{"compound": "WSe2", "system": "primary W recoil, 2H structure, 6-fold Se coordination, 150 atoms per simulation cell, 0 K, r2SCAN+rVV10 lattice, initial velocity ≈3° from [0001] and 48° from one of the atom's outgoing bond vectors, along a line missing the Se 4.9 Å ahead by 0.2 Å", "method": "r2SCAN molecular dynamics", "maximum kinetic energy of any atom other than the PKA at a recoil energy of 6.91 eV [eV]": 0.9, "maximum kinetic energy of any atom other than the PKA at a recoil energy of 11.9 eV [eV]": 1.6, "maximum kinetic energy of any atom other than the PKA at a recoil energy of 14.3 eV [eV]": 2.3, "maximum kinetic energy of any atom other than the PKA at a recoil energy of 15.7 eV [eV]": 2.1, "maximum kinetic energy of any atom other than the PKA at a recoil energy of 17.2 eV [eV]": 2.3}